Calculated properties

DFT-r2SCAN run on MgZnO2 (Pmc21) with Si on 12.5% of the Zn sites (2.6×10²¹ cm⁻³), ordered alloy, periodic array of neutral dopants, at the undoped r2SCAN lattice, site symmetry m, no spin-orbit coupling (remark: not checked against measurements; the host is distorted throughout the cell; one dopant per cell can't show mixed charge states) finished: number of mobile carriers per dopant in the bands of the host = 0.00
HSE06 on r2SCAN geometries run on Sn-doped GaN (P63mc, 2.78% of N sites substituted, 1.2×10²¹ cm⁻³), neutral dopants in a periodic supercell, undoped r2SCAN lattice parameters, without SOC (remark: not checked against measurements; one dopant per cell can't show mixed charge states) finished: number of mobile carriers per dopant in the bands of the host = 0.00
HSE06 on r2SCAN+rVV10 geometries run on 2H-MoS2 (P63/mmc) with Te on 6.25% of the S sites (2.3×10²¹ cm⁻³), bulk layered crystal, periodic array of neutral dopants, at the undoped r2SCAN+rVV10 lattice, no spin-orbit coupling (remark: not checked against measurements) finished: number of mobile carriers per dopant in the bands of the host = 0.00, calculated undoped host band gap = 1.489 eV
LAK on r2SCAN+rVV10 geometries run on 2H-MoSe2 (P63/mmc) with Tc on 4.17% of the Mo sites (6.7×10²⁰ cm⁻³), bulk layered crystal, periodic array of neutral dopants, at the undoped r2SCAN+rVV10 lattice, site symmetry mm2, no spin-orbit coupling (remark: not checked against measurements; another form is close in energy, and other methods may prefer it; one dopant per cell can't show mixed charge states) finished: number of mobile carriers per dopant in the bands of the host = 0.00
LAK on r2SCAN geometries run on F-43m GaAs containing 6.9×10²⁰ cm⁻³ of B_Ga defects (3.12% of Ga sites), neutral dopants in a periodic supercell, undoped r2SCAN lattice parameters, without SOC (remark: not checked against measurements) finished: number of mobile carriers per dopant in the bands of the host = 0.00
TASK on r2SCAN geometries run on 4H-SiC (P63mc) doped with 3.8×10²⁰ cm⁻³ Al (0.781% of the C sublattice), neutral dopant in a periodic supercell, quasi-cubic site with 4 Si neighbors, undoped r2SCAN lattice parameters, 3m site symmetry, without SOC (remark: not checked against measurements; another form is close in energy, and other methods may prefer it; one dopant per cell can't show mixed charge states) finished: number of mobile carriers per dopant in the bands of the host = 0.00
LAK on r2SCAN geometries run on F-43m GaAs containing 6.9×10²⁰ cm⁻³ of Sb_As defects (3.12% of As sites), neutral dopants in a periodic supercell, undoped r2SCAN lattice parameters, without SOC (remark: not checked against measurements) finished: number of mobile carriers per dopant in the bands of the host = 0.00
DFT-r2SCAN run on SiC (polytype 3C, space group F-43m, dopant S, Si-site dopant occupancy 3.12%, concentration 1.5×10²¹ cm⁻³), periodic impurity array (q = 0), undoped r2SCAN latt. params., site sym. 3m, w/o SOC (remark: not checked against measurements; one dopant per cell can't show mixed charge states) finished: number of mobile carriers per dopant in the bands of the host = 0.00
HSE06 on r2SCAN geometries run on heavily Cd-doped 4H-SiC (P6_3mc) with 6.25% substitution on the Si sublattice (3.0×10²¹ cm⁻³), ordered neutral h-site dopants, 4 C neighbors, undoped-host lattice (r2SCAN), site sym. 3m, w/o SOC (remark: not checked against measurements; another form is close in energy, and other methods may prefer it; one dopant per cell can't show mixed charge states) finished: number of mobile carriers per dopant in the bands of the host = 0.00
LAK on r2SCAN geometries run on F-43m GaP containing 3.9×10²⁰ cm⁻³ of C_Ga defects (1.56% of Ga sites), neutral dopants in a periodic supercell, undoped r2SCAN lattice parameters, without SOC (remark: not checked against measurements; one dopant per cell can't show mixed charge states) finished: number of mobile carriers per dopant in the bands of the host = 0.00